Compound	Space group	Method	Remark	Debye temperature from elastic constants [K]
Na₂YScS₄	P2/m	optPBE-vdW	-	402.3
La4SiSeS2	P2/m	DFT-PBEsol	-	298.5
K2TlPO4	Imm2	DFT-PBEsol	-	239.9
AgCaAlTe₃	P1	SevenNet-l3i5 (machine-learned potential)	doubtful	160.2
RuCu₃Al₂	Cmmm	DFT-PBEsol	-	441.8
MgAg₂SiTe₄	I-42m	DFT-PBEsol	-	173.7
Hg₄S₃Te	Pmn2₁	DFT-PBEsol	-	151.2
LaZrPO₆	P312	DFT-PBEsol	-	487.3
K₂Mg₃SnP₄	C222	DFT-PBEsol	-	232.9
Cd₂MgSTe₂	Cm	DFT-PBEsol	-	183.8
Rb3BrI2	P-3m1	DFT-PBEsol	-	118.2
Sc₂GaAl₂N₅	I-4m2	DFT-PBEsol	-	579.7